1. (1 3 0) Ti$_{3}$SiN surface in Cmcm: the study of adsorption in HSE06+D4 (starting from r2SCAN's structures) H adsorption energy (HSE06+D4) -1.61 eV
2. 4H-SiC in P63mc, (11-20) surface: the study of adsorption in HSE06+D4 (starting from r2SCAN's structures) H adsorption energy (HSE06+D4) -0.94 eV
3. (1 1 1) Zr$_{4}$Zn$_{2}$N surface in Fd-3m: the study of adsorption in HSE06+D4 (starting from r2SCAN's structures) H adsorption energy (HSE06+D4) -1.55 eV
4. (0 1 0) LaCu$_{3}$ surface in Cmcm: the study of adsorption in HSE06+D4 (starting from r2SCAN's structures) H adsorption energy (HSE06+D4) -0.70 eV